Computed values

At the r2SCAN level, a (100) slab of Cu7MnFe10O24 in C2/m, no. 12 (remark: may be polar) shows a surface energy γ of 1.22 J/m^2.
At the r2SCAN+D4 level, a (111) slab of chalcopyrite ZnGeSb2 (remark: may be polar) shows a surface energy γ of 0.73 J/m^2.
At the r2SCAN+rVV10 level, a (11-1) slab of monoclinic dinitrogen tetroxide in P21/c, no. 14 shows a surface energy γ of 0.14 J/m^2.
At the r2SCAN level, a (101) slab of Hg2CdF6 in Cmce, no. 64 shows a surface energy γ of 0.49 J/m^2.
According to r2SCAN, the (110) surface of Cd3InCr8AsSe3S12 in Pm (remark: may be polar) has a surface energy γ of 0.73 J/m^2.
At the r2SCAN level, a (10-17) slab of Co3Ni4Ge in R-3m, no. 166 shows a surface energy γ of 2.14 J/m^2.
At the r2SCAN+rVV10 level, the (331) surface of Cs2Te in Fm-3m shows a surface energy γ of 0.21 J/m^2.
At the r2SCAN level, a (110) slab of HfTiC in P4/mmm, no. 123 shows a surface energy γ of 1.71 J/m^2.
At the r2SCAN level, a (111) slab of L12 Mn3Ge in Pm-3m, no. 221 shows a surface energy γ of 1.33 J/m^2.
At the r2SCAN level, the (210) surface of Fe11Co2Pd3 in Pm-3m shows a surface energy γ of 2.30 J/m^2.
According to r2SCAN, a (11-2) slab of W2N3 (ditungsten trinitride) in Cm, no. 8 has a surface energy γ of 2.30 J/m^2.
At the r2SCAN+rVV10 level, the (001) surface of Re3Se4Cl in P-1 shows a surface energy γ of 0.19 J/m^2.